First-principles data

Crystal, Symmetry, Theory, Result
BaPbSr2Sn4O12, "P4/mmm, #123", DFT (PBE), calculated band gap 1.03 eV
Cd2HgS3, "P3m1, #156", DFT (PBEsol), lattice parameter a 4.139 angstrom; length of lattice vector c 20.25 angstrom